DFT results

SevenNet-l3i5+D3(BJ) (machine-learned potential) predicts that CCl3F3Si (C2/m) (remark: without LO-TO splitting) has a highest zone-center phonon of 1135 cm⁻¹.

WC predicts that monoclinic AlIn₂P₃ (C2/m, no. 12) (+0.75% (001) biaxial strain) has a density of states within about 0.2 eV of the Fermi level of 0.317 states/eV per atom and a mean in-plane stress, positive in tension of 0.875 GPa.